First-principles data

amorphous SiO2 with 4.1 OH per nm², band of the Si-O stretch of O bonded to Hf and Si (mixed with the bend of OH bonded to Hf and Si; the higher in wavenumber of 2 such; one mode per cell) at the reacting site after the step O-H* + O-Hf(OH)3* → (O)2Hf(OH)2* + H2O (earlier: HfCl4 binds at O-H and loses Cl as HCl, then H2O replaces the grafted group's Cl with OH, releasing HCl (three times)), 1.5 nm² cell
functional: rev-vdW-DF2
remark: not checked against measurements; one small patch, and a learned potential made the glass; the product may have lower forms
IIR per cell (E ⊥ surface): 120 km/mol